{"compound": "silicon (100) surface (2×1) whose dimers each carry one hydrogen atom and one NH2 group, with all the groups on the same side of the row", "system": "surface Si atom (bonded to N and 2 Si, and to F of the adsorbate; 1.6 Å below the adsorbate-free surface's top heavy atom) beside reacted F2 (split into 2 × F (on Si)), areal coverage of 0.85 per square nanometer", "method": "PBEsol ΔSCF on r2SCAN+rVV10 geometries", "remark": "other products may be lower", "core-level Si 2p3/2 binding energy (from the vacuum level of the adsorbate-free surface, calibrated to one measured line) [eV]": 104.82, "core-level Si 2p3/2 binding-energy shift (relative to the substrate's own line) [eV]": 1.43}
{"compound": "amorphous Si2N2O with 1.7 NH2, 3.4 OH and 3.4 NH per nm²", "method": "PBEsol ΔSCF on r2SCAN+rVV10 geometries", "remark": "its lab check passed, but had no case like this; one small patch, and a learned potential made the glass; the surface is metastable, as it has a lower form", "core-level Si 2p3/2 binding energy (interior line, about 5 Å deep, from the vacuum level, calibrated to one measured line) [eV]": 106.46, "core-level N 1s binding energy (interior line, about 5 Å deep, from the vacuum level, calibrated to one measured line) [eV]": 402.29, "core-level O 1s binding energy (interior line, about 5 Å deep, from the vacuum level, calibrated to one measured line) [eV]": 536.35}